Simulation summary

Task: estimate the r2SCAN + T-matrix and Boltzmann transport result for the As interstitial (Asᵢ) in zinc-blende boron monophosphide (charge +1, defect conc. 1E20 cm-3, w/o free-carrier scattering) (remark: this method missed its lab check on dopants that give free carriers).
Answer: lattice thermal conductivity at 200 K 161 W/(m K), lattice thermal conductivity at 400 K 89.1 W/(m K) and lattice thermal conductivity at 600 K 67.3 W/(m K)